Calculated properties

scalar-relativistic r²SCAN predicts that an isolated pair of neutral Na and Cs atoms (lowest electronic state found) has an energy of the next electron configuration found above the lowest (1.6 Å apart) of 0.84 eV, an energy of the next electron configuration found above the lowest (1.8 Å apart) of 0.76 eV, an energy of the next electron configuration found above the lowest (2 Å apart) of 0.68 eV, an energy of the next electron configuration found above the lowest (2.2 Å apart) of 0.63 eV, an energy of the next electron configuration found above the lowest (2.4 Å apart) of 0.64 eV and an energy of the next electron configuration found above the lowest (2.6 Å apart) of 0.68 eV.
PBE0-D3(BJ)/SMD//B3LYP-D4 gives the aqueous reaction H2O2 + GeH2(OH)(GeH3) → H2O + GeH2(OOH)(GeH3) (undissociated molecules at 1 mol/L in pure water, no explicit solvent) (remark: checked against only a few measurements) a Gibbs energy of reaction at 25 °C of 7.5 kJ/mol.
CCSD(T)//ωB97X-D3(BJ) gives the metathesis reaction BBr3 + AlCl3 → BBr2Cl + AlBrCl2 in the gas phase (remark: not checked against measurements; its basis overbinds saddles with such heavy atoms, so the barrier is probably too low) a transition-state enthalpy at 298 K (relative to the separated reactants, singlet path, step 2 of 2) of -24.5 kJ/mol.
transition-state theory on rev-vdW-DF2//r²SCAN+rVV10 predicts that the reaction Ru(EtCp)2 → C14H17Ru* + H* (by C-H scission; Ru(EtCp)2 = bis(ethylcyclopentadienyl)ruthenium) at a full inhibitor layer of trimethoxy(propyl)silane (bound by Si(nPr)(OMe)3 → SiC5H13O2* + CH2O* + ½ H2; 2.0 per nm²) on W(110) (clean surface) (1.48 nm² supercell, gas pressure 10 Pa) (remark: not checked against measurements; the inhibitors move aside, over an unknown barrier; with estimated vibrations) has a Arrhenius activation energy of the reaction from the adsorbed state (250 °C) of 1.10 eV, a log10 of the rate constant of the reaction from the adsorbed state in s⁻¹ (250 °C) of 2.0, a log10 of the reverse rate constant in s⁻¹ (250 °C) of 3.4 and a log10 of the reaction probability per collision (250 °C) of -8.4.
RPBE gives the L1_2 Al$_{3}$Sc(111)/O/L1_2 Al$_{3}$Sc(111) junction with 15 O atoms/nm² (sequence given from the bottom, parallel close-packed rows, twinned leads) (remark: the same calculation in r2SCAN missed its lab check; an idealized interface; the parted faces rebuild; a lower structure may exist) a work of separation (at the weakest cut) of 0.92 J/m².
r²SCAN ΔSCF on r²SCAN+rVV10 geometries predicts that a C atom (in C5H7O2; bonded to O and 2 C; one of 2 alike) of reacted acetylacetone (enol) (split into C5H7O2 (on Hf) and H (on O)) on clean (001)-oriented monoclinic HfO$_{2}$ surface (adsorbate coverage of 0.95 per nm²) (remark: its lab check passed, but had no case like this; the surface is metastable, as it has a lower form; other products may be lower; less sure, as electrons probably drifted into a level that the hole pulls down) has a core-level C 1s binding energy (from the vacuum level of the adsorbate-free surface, calibrated to one measured line) of 293.13 eV.
LAK on r²SCAN geometries predicts that an O atom (bonded to 2 Ga and 1 Zn at 1.82 to 1.93 Å) in amorphous InGaZnO4 (cooled at 3 K/ps) (defect-free, quenched sample 2) (remark: such values missed their lab check; a learned potential made the glass) has a quadrupole coupling C_Q of ¹⁷O of 4.41 MHz.
PBEsol on r²SCAN geometries predicts that Rh interstitial in a-Ta$_{39}$Al$_{14}$N$_{47}$ (geometry-optimized from the largest cavities, site average) (remark: the same calculation in r2SCAN missed its lab check; a learned potential made the glass; a lower path may be missing; single hops understate the barrier to diffusion) has a barrier of the easiest single hop of 1.31 eV and a solution energy at the easiest hop's saddle (against bulk Rh) of 1.94 eV.